Calculations on Ba2TiTaO6 [P4/mmm] (on the lattice of Ba2ZrTaO6) with DFT-r2SCAN yield a mean distance to the nearest neighbour of 2.225 Å and a mean distance from the Ti site to its 6 nearest neighbours of 2.103 Å.